{"compound": "amorphous InGaZnO4 surface at a coverage of 6.9 OH per nm²", "system": "surface O atom (bonded to Ga, and to Si of the adsorbate; 0.4 Å below the adsorbate-free surface's top heavy atom; one of 2 alike) beside the adsorbed product of the step O-H* + O-SiHCl2* → (O)2SiHCl* + HCl (earlier: SiHCl3 binds at O-H and loses Cl as HCl), coverage 0.86 per nm²", "method": "r²SCAN on r²SCAN+rVV10 geometries", "remark": "one small patch, and a learned potential made the glass; the surface is metastable, as it has a lower form; the product may have lower forms", "Bader charge of O (ground state) [e]": -1.48, "Bader charge of O (with the core hole, counting its charge) [e]": -0.84, "range of the initial-state O 1s shifts over the like atoms (highest less lowest) [eV]": 0.09}
{"compound": "bare amorphous Al2O3", "system": "surface O atom (bonded to 2 Al, and to O of the adsorbate; level with the adsorbate-free surface's top heavy atom) beside adsorbed atomic O, coverage 0.90 per nm²", "method": "r²SCAN on r²SCAN+rVV10 geometries", "remark": "one small patch, and a learned potential made the glass; less sure, as electrons probably drifted into a level that the hole pulls down", "Bader charge of O (with the core hole, counting its charge) [e]": -0.54}
{"compound": "cubic diindium trioxide", "system": "Br substitutional on O, charge +3", "method": "r²SCAN", "Bader charge of O (one atom 3.9 Å from the defect's centre) [e]": -1.25}
{"compound": "α-cristobalite SiO2 (101) with silanol number α_OH = 4.9 nm⁻² (single silanols)", "system": "surface O atom (bonded to Si, and to W of the adsorbate; 0.1 Å above the adsorbate-free surface's top heavy atom) beside the adsorbed product of the step O-WF5* + H2O → O-WF4(OH)* + HF (earlier: WF6 binds at O-H and loses F as HF), coverage 0.61 per nm²", "method": "r²SCAN on r²SCAN+rVV10 geometries", "remark": "the product may have lower forms", "Bader charge of O (ground state) [e]": -1.32, "Bader charge of O (with the core hole, counting its charge) [e]": -0.80}
{"compound": "Si(100)-p(2×2) (clean, buckled dimers)", "system": "O atom (bonded to N) of intact adsorbed N2O, coverage 0.85 per nm²", "method": "r²SCAN on r²SCAN+rVV10 geometries", "remark": "at best metastable, as a reacted form is lower; less sure, as electrons probably drifted into a level that the hole pulls down", "Bader charge of O (with the core hole, counting its charge) [e]": -0.36, "adsorbate's gain of Bader electrons with the core hole (which overstates the charge transfer)": 0.46}
{"compound": "anatase TiO2", "space_group": "I41/amd", "system": "Y on Ti's site next to interstitial H, charge 0", "method": "r²SCAN", "Bader charge of O (one atom 1.1 Å from the defect's centre) [e]": -1.35, "Bader charge of O (mean over 3 atoms 2.3 Å from the defect's centre) [e]": -1.20, "Bader charge of Ti (mean over 2 atoms 2.5 Å from the defect's centre) [e]": 2.30, "Bader charge of O (mean over 2 atoms 2.8 Å from the defect's centre) [e]": -1.19, "Bader charge of O (mean over 2 atoms 3.2 Å from the defect's centre) [e]": -1.19, "Bader charge of O (one atom 3.5 Å from the defect's centre) [e]": -1.19}
{"compound": "hydroxylated m-ZrO2(-111) slab with 4.5 bridge-bonded OH per nm² of surface", "system": "surface O atom (bonded to 3 Zr, and to Zr of the adsorbate; 1.0 Å below the adsorbate-free surface's top heavy atom) beside the adsorbed product of the step O-Zr(NMe2)3* + H2O → O-Zr(NMe2)2(OH)* + HNMe2 (earlier: Zr(NMe2)4 binds at O-H and loses NMe2 as HNMe2), coverage 0.75 per nm²", "method": "r²SCAN on r²SCAN+rVV10 geometries", "remark": "the product may have lower forms", "Bader charge of O (ground state) [e]": -1.36, "Bader charge of O (with the core hole, counting its charge) [e]": -0.84}
{"compound": "hexagonal La2O3", "space_group": "P-3m1", "system": "vacancy of La next to a vacancy of O, charge -1, on the O site with 4 La at 2.37 to 2.45 Å", "method": "r²SCAN", "Bader charge of O (mean over 2 atoms 2.9 Å from the defect's centre) [e]": -1.42, "Bader charge of La (mean over 2 atoms 3.1 Å from the defect's centre) [e]": 2.06, "Bader charge of O (mean over 3 atoms 3.2 Å from the defect's centre) [e]": -1.34, "Bader charge of La (one atom 3.3 Å from the defect's centre) [e]": 2.05, "Bader charge of O (mean over 2 atoms 3.4 Å from the defect's centre) [e]": -1.39, "Bader charge of La (one atom 3.4 Å from the defect's centre) [e]": 2.10}
{"compound": "wurtzite ZnO", "space_group": "P63mc", "system": "As on Zn's site, charge +3", "method": "r²SCAN", "Bader charge of O (mean over 4 atoms 1.7 Å from the defect's centre) [e]": -1.20, "Bader charge of O (one atom 3.2 Å from the defect's centre) [e]": -1.27, "Bader charge of Zn (mean over 3 atoms 3.3 Å from the defect's centre) [e]": 1.28, "Bader charge of Zn (mean over 9 atoms 3.4 Å from the defect's centre) [e]": 1.28}
{"compound": "monoclinic hafnium(IV) oxide", "space_group": "No. 14", "system": "S-vacancy pair (S(O)–V(O)), charge 0, on the O site with 3 Hf at 2.04 to 2.14 Å", "method": "r²SCAN", "Bader charge of O (mean over 2 atoms 4.0 Å from the defect's centre) [e]": -1.32, "Bader charge of O (one atom 4.1 Å from the defect's centre) [e]": -1.34, "Bader charge of Hf (one atom 4.1 Å from the defect's centre) [e]": 2.65}
{"compound": "CuAl2 (copper dialuminide)", "space_group": "No. 140", "system": "O(i) migration, at the highest saddle for diffusion along [001], O next to 3 Al", "method": "r²SCAN", "Bader charge of O [e]": -1.76, "Bader volume of O [Å³]": 12.5}
{"compound": "β-Ga2O3", "space_group": "C2/m", "system": "Sb on Ga's site, charge +2, on the Ga site with 6 O at 1.94 to 2.07 Å", "method": "r²SCAN", "Bader charge of O (mean over 6 atoms 2.0 Å from the defect's centre) [e]": -1.29, "Bader charge of Ga (mean over 2 atoms 3.1 Å from the defect's centre) [e]": 2.00, "Bader charge of Ga (mean over 2 atoms 3.2 Å from the defect's centre) [e]": 1.99, "Bader charge of O (one atom 3.4 Å from the defect's centre) [e]": -1.29, "Bader charge of Ga (mean over 4 atoms 3.4 Å from the defect's centre) [e]": 1.92}